Au3CaGe2 (C2/m, No. 12) by r²SCAN → formation energy per atom -0.38 eV per atom
Ga8RhMg2 (P4/mmm, No. 123) by r²SCAN → principal component of the electric field gradient at the magnesium site 0.44 ×10²¹ V/m², (Vxx − Vyy)/Vzz at the Mg site 0.00, Mg quadrupolar coupling constant CQ (absolute value) 2.10 MHz, maximum magnesium nuclear quadrupole resonance (NQR) frequency 0.629 MHz